Simulation summary

Crystal  Method  Remark  Result
lithium nitride (10-10) [P6/mmm] with a lanthanum fluoride selenide (10-10) [P6<sub>3</sub>/mmc] overlayer  r2SCAN+rVV10  -  work of separation 1.31 J/m²; shortest distance across 1.86 Å; interface dipole 1.37 eV
a-Y<sub>0.6</sub>B<sub>0.4</sub>O<sub>0.91</sub>N<sub>0.39</sub> on top of gallium nitride  r2SCAN with hybrid band edges  a learned potential made the glass; this method failed a lab check: barrier for electrons  electron barrier 1.717 eV
a-Sc<sub>0.9</sub>Hf<sub>0.1</sub>O<sub>1.55</sub> on top of 1L-MoS<sub>2</sub>  dielectric-dependent PBE0  a learned potential made the glass; this method failed its lab check  calculated insulator gap 5.847 eV
P21/c La2SiO5(010) on I41/a CaZnF4(101)  r2SCAN+rVV10  -  work of separation 1.24 J/m²; shortest distance across 1.97 Å; interface dipole -0.75 eV
film of Pt<sub>2</sub>B (0001) [P6<sub>3</sub>/mmc] on magnesium sulfide (100) [Fm-3m]  r2SCAN+rVV10 with HSE06 band edges  this method failed a lab check: a barrier's change between two metals on one substrate  electron barrier 1.08 eV; hole barrier 2.76 eV
largely disordered tantalum trialuminide/a-HfO<sub>2</sub> interface, with 7 O/nm² at the interface  r2SCAN with HSE06 band edges  a learned potential made the glass; doubtful  hole barrier 4.484 eV
nickel (001)/lanthanum phosphate (001)  r2SCAN+rVV10 with HSE06 band edges  -  electron barrier 3.25 eV
niobium (111) [Im-3m] with a lanthanum oxide (0001) [P-3m1] overlayer  r2SCAN+rVV10  an idealized interface; this method failed its lab check  inverse interface capacitance with relaxed ions -0.5 m²/F; added equivalent oxide thickness with relaxed ions -0.2 Å
tantalum (110) [Im-3m] with a lanthanum aluminate (110) [Pm-3m] overlayer  r2SCAN+rVV10  an idealized interface; this method failed its lab check  inverse interface capacitance with frozen ions -2.3 m²/F; added equivalent oxide thickness with frozen ions -0.8 Å
aluminum phosphide (110) [F-43m]/aluminum arsenide (110) [F-43m] interface  r2SCAN+rVV10 with dielectric-dependent hybrid r2SCAN band edges  this method missed its lab check  conduction offset (film less substrate) -0.41 eV
lanthanum oxytelluride (101) [I4/mmm] with a Co<sub>2</sub>MnAl (111) [Fm-3m] overlayer  r2SCAN+rVV10  this method failed a lab check: work of separation  work of separation 1.49 J/m²
crystalline PtTc on amorphous ZrO2 with 2 O/nm² between them  r2SCAN with HSE06 band edges  a learned potential made the glass; doubtful  hole barrier 2.963 eV